Al2As3Ga (P3m1, no. 156), V_As^{0} center (next to 4 Al), 24-atom cell; PBEsol (remark: doubtful: the moment doesn't fit the electron count, so bands are partly filled on this k-mesh); total magnetic moment per cell: 0.777 μB; maximum site-projected spin moment: 0.041 μB
MoSSe (P-6m2, no. 187), V_Mo^{0} center (next to 6 S), 24-atom cell; rev-vdW-DF2 (remark: doubtful: the moment doesn't fit the electron count, so bands are partly filled on this k-mesh); total magnetic moment per cell: 1.79 μB; maximum site-projected spin moment: 0.248 μB